First-principles data

The neutral Si vacancy ($\mathrm{V_{Si}}$) in FeB-type HfSi (Si-rich case, periodic cell with 32 atoms) was studied in PBEsol, where its defect formation energy equals 2.84 eV. Within SevenNet-l3i5 (machine-learned potential), a neutral F vacancy in rhombohedral LaOF (R-3m) (24-atom cell, from the pure elements) is found to have a defect formation energy of 6.23 eV. The neutral Al vacancy ($\mathrm{V_{Al}}$) (next to 8 Al, 1 Nb and 3 Ti) in TiNbAl$_{6}$ (C2/m) (24-atom simulation cell, with respect to the elemental phases) was studied in r²SCAN+rVV10, where its defect formation energy equals 2.97 eV. The neutral Sb vacancy ($\mathrm{V_{Sb}}$) (site 2 of 2) in a sheet of GeSb$_{2}$Se$_{4}$ (28-atom simulation cell, with respect to the elemental phases) was studied in vdW-DF-C09 (remark: doubtful: it includes the strain energy of another functional's geometry), where its defect formation energy equals 1.63 eV. Within PET-MAD-S 1.6 (machine-learned potential), a neutral Sn-on-Ge antisite ($\mathrm{Sn_{Ge}}$) (site 6 of 7) in ordered Sn$_{0.125}$Ge$_{0.875}$ (R3m) (Sn-rich case, periodic cell with 32 atoms) is found to have a defect formation energy of 0.21 eV. Within SevenNet-0 (machine-learned potential), the neutral Li vacancy ($\mathrm{V_{Li}}$) (next to 4 Ga, 4 Li and 6 Rh) in Li$_{2}$RhGa (I-4m2) (-3% biaxial (001) strain, 32-atom supercell, elemental reference states) is found to have a defect formation energy of 0.93 eV. Within PBE, the neutral O vacancy ($\mathrm{V_{O}}$) (site 2 of 2) in Mg$_{2}$ZnO$_{3}$ (Immm) (30-atom simulation cell, with respect to the elemental phases) is found to have a defect formation energy of 5.47 eV. The neutral Au vacancy ($\mathrm{V_{Au}}$) (next to 2 Ag, 6 Au and 3 In) in Au$_{3}$AgIn (P3m1) (30-atom simulation cell, with respect to the elemental phases) was studied in PET-OMat-S (machine-learned potential), where its defect formation energy equals 0.64 eV.